1. KSnSb (space group P63mc): r2SCAN+rVV10 bulk modulus B 26 GPa
2. tetragonal ZrCu<sub>4</sub>Si<sub>2</sub> (space group P4<sub>2</sub>/mnm, tetragonal): DFT-r2SCAN bulk modulus B 158 GPa
3. tetragonal HfCuAu (space group P4/mmm, tetragonal): DFT-r2SCAN bulk modulus B 160 GPa
4. ScNiPt6 (space group P4/mmm): DFT-r2SCAN bulk modulus B 226 GPa
5. Na10CaSn12 (space group I-43m): DFT-r2SCAN bulk modulus B 24 GPa
6. tetragonal Fe<sub>4</sub>Co (space group I4/m, tetragonal): DFT-r2SCAN bulk modulus B 186 GPa
7. InW4Se8 (space group F-43m): DFT-r2SCAN bulk modulus B 86 GPa
8. Y5AsS4 (space group Immm): DFT-r2SCAN bulk modulus B 95 GPa
9. tetragonal Ag<sub>3</sub>Ni<sub>2</sub>F<sub>7</sub> (space group I4/mmm, tetragonal): r2SCAN+U bulk modulus B 90 GPa
10. orthorhombic lanthanum sulfide (space group Pnma, orthorhombic): r2SCAN+rVV10 bulk modulus B 75 GPa
11. C10H8CoN8O2 (space group P-1): r2SCAN+rVV10 bulk modulus B 22 GPa
12. ErW(CN)8·4H2O (space group P4/nmm): r2SCAN+rVV10 bulk modulus B 38 GPa